DFT-r2SCAN predicts that the Ni5Ba2Ge4(100) surface in C2/m (slab thickness = 16.2 Å) (remark: doubtful) has a density of states within about 0.2 eV of the Fermi energy of 0.494 states/eV per atom.

DFT-PBEsol predicts that the CoMo(101) surface in P4/mmm (slab thickness = 8.5 Å) has a density of states within about 0.2 eV of the Fermi energy of 1.241 states/eV per atom.